DFT results

Task: estimate the ωB97X-D3(BJ) result for the transition state for protolytic elimination of HF from WF6 + (CH3)3CNH2 to form W((CH3)3CNH)F5 in the gas phase (singlet reaction channel).
Answer: bond-breaking W···F distance 2.45 Å, Mayer bond order for the W-F bond being cleaved 0.28, bond-breaking H···N distance 1.50 Å, Mayer bond order for the H-N bond being cleaved 0.22, bond-forming W···N distance 2.04 Å and Mayer bond order between the bond-forming W and N atoms 0.97

Task: estimate the PBE0-D3(BJ)/SMD//B3LYP-D4 result for the aqueous cleavage of the Si-O bond of Si(OH)2F-OSiH3 (a cluster model of SiO2) by HF (no further explicit waters, etchant at 1 mol/L, an alternative to the lowest path found, associative path) (remark: this method missed its lab check; the vibrations don't confirm a saddle).
Answer: largest free energy barrier at 25 °C measured from the reactants or any preceding minimum 98.4 kJ/mol